| compound | symmetry | system | functional | remark | bulk modulus B$_0$ [GPa] | measured |
|---|---|---|---|---|---|---|
| cubic InN | - | - | r2SCAN | - | 140 | InN (wurtzite, P63mc): bulk modulus 125 GPa (X-ray diffraction) |
| vanadium cobalt silicide VCoSi$_2$ | P4/nmm | - | PET-OMat-S (machine-learned potential) | - | 168 | - |
| BaPb$_2$ intermetallic | P$\bar{3}$m1 | - | PBEsol | - | 33 | - |
| Mg$_2$CoRhGa$_3$ intermetallic | P2/m | (2+2) SL | PET-OMat-S (machine-learned potential) | - | 81 | - |
| ZrTl$_3$Cd$_3$ intermetallic | R$\bar{3}$m | (1+1) SL | PET-MAD-S 1.6 (machine-learned potential) | - | 48 | - |
| ordered Ba$_{0.5}$Sr$_{0.5}$O | P$\bar{3}$m1 | (2+2) SL | PET-OMAD-S (machine-learned potential) | - | 78 | - |
| ordered CdSe$_{0.5}$S$_{0.5}$ | P3m1 | (3+3) SL | r2SCAN | - | 56 | - |
| ordered Cd$_{0.5}$Hg$_{0.5}$Te | P3m1 | (1+1) SL | Stillinger-Weber (force field) | - | 42 | - |
| Cr3Si-type Ta$_3$Pt | - | - | PET-MAD-S 1.6 (machine-learned potential) | - | 182 | - |
| Li2Lu2Pd2SiGe | R3m | 1 + 1 superlattice | SevenNet-0 (machine-learned potential) | - | 88 | - |
| Ir2SnGe | P-6m2 | 1 + 1 superlattice | PBEsol | - | 188 | - |
| Co4Fe2AlGa | Pmmn | 2 + 2 superlattice | r2SCAN | - | 200 | - |
| HfTiCu$_3$ intermetallic | P2$_1$/m | (2+2) SL | SevenNet-0 (machine-learned potential) | - | 134 | - |
| WPd2Cd | R-3m | - | PBEsol | - | 186 | - |
| Ti$_3$MoCu$_2$ intermetallic | P4/mmm | - | PBEsol | - | 152 | - |
| mercury indium gallium sulfide HgInGaS$_4$ | I$\bar{4}$ | (1+1) SL | PET-OMat-S (machine-learned potential) | - | 32 | - |
| MnNbCo4 | F-43m | 1 + 1 superlattice | MACE-MPA-0 (machine-learned potential) | - | 167 | - |
| TaFe$_2$Ni$_2$Zn intermetallic | P$\bar{4}$m2 | (2+2) SL | PBEsol | - | 216 | - |
| hafnium bismuth antimonide HfBiSb | P4/nmm | (1+1) SL | PBEsol | - | 87 | - |
| MnCu4ZnInGa | P4/mmm | 1 + 1 superlattice | MACE-MPA-0 (machine-learned potential) | doubtful: it relaxed to a cell whose proportions differ from the given one's by over 8% | 108 | - |
| titanium ruthenium bismuth antimonide Ti$_2$Ru$_3$BiSb | R3m | (1+1) SL | MACE-MPA-0 (machine-learned potential) | - | 196 | - |
| MoFePt$_2$ intermetallic | P4/mmm | - | LDA | - | 279 | - |
| Co$_3$Ni$_3$Pt$_2$ intermetallic | Pmmn | (2+2) SL | EAM (force field) | - | 200 | - |
| Os4Ga | I4/m | - | PET-MAD-S 1.6 (machine-learned potential) | - | 322 | - |
| ordered Cd$_{0.5}$Hg$_{0.5}$Ru$_2$P | Amm2 | (1+1) SL | PET-OMat-S (machine-learned potential) | - | 140 | - |
| MoWCr2Ni2 | Imm2 | 1 + 1 superlattice | PET-OMat-S (machine-learned potential) | - | 242 | - |
| Al2Ga2Se3STe2 | Pm | 2 + 2 superlattice | SevenNet-l3i5 (machine-learned potential) | - | 23 | - |
| Fe$_3$Co$_3$Ni$_2$ intermetallic | P2/m | (1+1) SL | PET-OMat-S (machine-learned potential) | - | 169 | - |
| titanium vanadium boride TiVB$_2$ | C2/m | (2+2) SL | PET-OMAD-S (machine-learned potential) | - | 218 | - |
| V$_6$GaIr intermetallic | Pm$\bar{3}$ | (1+1) SL | MACE-MPA-0 (machine-learned potential) | - | 175 | - |
| PbFCl-type LaSeF | P4/nmm | - | SevenNet-l3i5 (machine-learned potential) | - | 86 | - |
| Fe$_2$CoNi$_2$Ir$_7$ intermetallic | Cmmm | (1+1) SL | MACE-MPA-0 (machine-learned potential) | - | 284 | - |